First-principles data

Calculations on the (120) surface of Gd7AlV8O32 (Fmm2) with r2SCAN meta-GGA yield a surface energy per unit area of 0.85 J/m2. With r2SCAN meta-GGA, we obtain for rhombohedral magnesium hafnium nitride (Mg3Hf4N8) (R-3m) a K0 of 167 GPa.